{"compound": "CCHCH2CC adsorbed on Ru(0001)", "method": "rev-vdW-DF2", "shortest bond from adsorbate C to surface Ru [Å]": 1.95, "longest C-C bond length within the adsorbate [Å]": 1.53, "longest C-H bond length within the adsorbate [Å]": 1.11}